NiTi2O5 (Cmcm), (100) surface, ending in NiTi2O5 over NiTi2O5
functional: r2SCAN+U
outer atoms move out from slab middle (Ni): -0.07 Å
outer atoms move out from slab middle (Ti): -0.11 Å

CaCuSb (P63/mmc), Cu on Ca's site
functional: r2SCAN with HSE06 band edges
transition level above valence band (0/-1): 0.01 eV
transition level below conduction band (0/-1): 0.29 eV